LiWP2O7 [P2_1] / r²SCAN+U / mean Bader basin volume (Li) 3.5 Å³ / mean Bader basin volume (W) 13.8 Å³ / mean Bader basin volume (P) 2.8 Å³ / mean Bader basin volume (O) 16.2 Å³
Y6AgAl2 [Immm] / r²SCAN / mean Bader basin volume (Y) 23.2 Å³ / mean Bader basin volume (Ag) 43.4 Å³ / mean Bader basin volume (Al) 34.2 Å³
TlAgBaI4 [P2_1/m] / r²SCAN+rVV10 / mean Bader basin volume (Tl) 33.3 Å³ / mean Bader basin volume (Ag) 23.8 Å³ / mean Bader basin volume (Ba) 29.3 Å³ / mean Bader basin volume (I) 48.0 Å³
Pd5Zn [Cmmm] / r²SCAN / mean Bader basin volume (Pd) 15.3 Å³ / mean Bader basin volume (Zn) 11.0 Å³
RhCuZn2 [I4/mmm] / r²SCAN / mean Bader basin volume (Rh) 17.0 Å³ / mean Bader basin volume (Cu) 12.0 Å³ / mean Bader basin volume (Zn) 11.3 Å³
Ru5GaAl6 [Immm] / r²SCAN / mean Bader basin volume (Ru) 22.9 Å³ / mean Bader basin volume (Ga) 15.7 Å³ / mean Bader basin volume (Al) 5.3 Å³
CuAlGeTe4 [I-4] / r²SCAN+rVV10 / mean Bader basin volume (Cu) 17.1 Å³ / mean Bader basin volume (Al) 8.7 Å³ / mean Bader basin volume (Ge) 20.6 Å³ / mean Bader basin volume (Te) 39.3 Å³
RhIr5B4 [C2/m] / r²SCAN / mean Bader basin volume (Rh) 13.1 Å³ / mean Bader basin volume (Ir) 15.8 Å³ / mean Bader basin volume (B) 6.1 Å³
C16H20N2 [P2_1/c] / r²SCAN+rVV10 / mean Bader basin volume (C) 10.3 Å³ / mean Bader basin volume (H) 6.5 Å³ / mean Bader basin volume (N) 11.1 Å³
Ca3Al2O6 [I4/mmm] / r²SCAN / mean Bader basin volume (Ca) 11.3 Å³ / mean Bader basin volume (Al) 3.4 Å³ / mean Bader basin volume (O) 14.2 Å³
CaY2Zn [P4mm] / r²SCAN / mean Bader basin volume (Ca) 18.1 Å³ / mean Bader basin volume (Y) 32.6 Å³ / mean Bader basin volume (Zn) 34.4 Å³
CaMgAgGa2 [I-4m2] / r²SCAN / mean Bader basin volume (Ca) 15.0 Å³ / mean Bader basin volume (Mg) 7.0 Å³ / mean Bader basin volume (Ag) 27.2 Å³ / mean Bader basin volume (Ga) 27.8 Å³
Sc3NbPt12 [P4/mmm] / r²SCAN / mean Bader basin volume (Sc) 9.1 Å³ / mean Bader basin volume (Nb) 11.5 Å³ / mean Bader basin volume (Pt) 17.7 Å³
Ta3TeI4Br3 [P3m1] / r²SCAN+rVV10 / mean Bader basin volume (Ta) 15.3 Å³ / mean Bader basin volume (Te) 34.3 Å³ / mean Bader basin volume (I) 38.8 Å³ / mean Bader basin volume (Br) 31.7 Å³
CaYZnIn [P4mm] / r²SCAN / mean Bader basin volume (Ca) 15.4 Å³ / mean Bader basin volume (Y) 18.3 Å³ / mean Bader basin volume (Zn) 30.4 Å³ / mean Bader basin volume (In) 37.5 Å³
YSc2MgIn4 [R-3m] / r²SCAN / mean Bader basin volume (Y) 17.5 Å³ / mean Bader basin volume (Sc) 14.0 Å³ / mean Bader basin volume (Mg) 7.4 Å³ / mean Bader basin volume (In) 33.9 Å³